Calculated properties

| Formula | Case | Method | Remark | Reactant-complex free energy at 25 °C, referenced to the free reactants [kJ mol⁻¹] | Free energy barrier measured from the isolated reactants at 25 °C for forming Ge–O and breaking Ge–H with 5 H transfers [kJ mol⁻¹] | Relative Gibbs energy of the post-reaction complex (25 °C, separated reactants as zero) [kJ mol⁻¹] |
|---|---|---|---|---|---|---|
| aqueous Ge-H bond hydrolysis in GeH(GeH3)2-H (a Ge model cluster) | direct reaction in pure water with 4 more waters included explicitly, no intermediate adduct | r²SCAN-D4/SMD//B3LYP-D4 | this method missed its lab check | 21.2 | 166.6 | 19.3 |